DFT results

When Ta54F (P-4m2) (no spin) is calculated with r2SCAN, the formation energy is -0.03 eV per atom.

We ran r2SCAN on Sc2Hf3N4 (P-3m1) and found that its formation energy is -1.77 eV per atom.